Calculated properties

Within DFT-r2SCAN, BeGeN2 (space group I-42d) is found to have a lattice constant a of 4.177 Å, a lattice constant c of 8.429 Å, a density of 4.952 g/cm³ and a mean distance to the nearest neighbour of 1.794 Å. delafossite copper(I) aluminate (space group R-3m) (-2% strain applied along the [0001] axis) was studied in DFT-r2SCAN, where its lattice constant a equals 2.857 Å, its lattice constant c equals 16.63 Å, its density equals 5.191 g/cm³, its mean distance to the nearest neighbour equals 1.850 Å, its shortest distance from Cu to its first shell of neighbours equals 1.834 Å and its longest distance from Cu to its first shell of neighbours equals 1.834 Å. In experiments on unstrained CuAlO2 (rhombohedral, R-3m), a = 2.864, c = 16.95 Å and the density is 5.104 g/cm³ (X-ray). NbW5Mo2 (space group I4/mmm) was studied in DFT-r2SCAN, where its lattice constant a equals 6.357 Å, its lattice constant c equals 6.358 Å, its density equals 15.56 g/cm³ and its mean distance to the nearest neighbour equals 2.753 Å. ScIn3GaN5 (space group R3m) was studied in DFT-r2SCAN, where its lattice constant a equals 3.449 Å, its lattice constant c equals 42.25 Å, its density equals 6.055 g/cm³ and its mean distance to the nearest neighbour equals 2.075 Å.